First-principles data

Cs₂LuInBr₆ (P2₁/c) by r²SCAN+rVV10 => heat of formation -1.8 eV atom⁻¹
KAgCu₂Cl₄ (I222) by r²SCAN+rVV10 => heat of formation -1.0 eV atom⁻¹